DFT results

According to HISS, HfLi3AuHg [P3m1] has a volume of 18.6 Å³ per atom.

According to r2SCAN, GaAlPt$_2$Ti$_2$Li$_2$ [#99] has a volume of 15.0 Å³ per atom.

According to PBEsol, In$_4$CdRh$_6$Mn [#65] has a volume of 15.7 Å³ per atom.

At the PBEsol level, Zn$_4$Ag$_3$CuHf$_4$Mg$_4$ [#215] shows a volume of 17.2 Å³ per atom.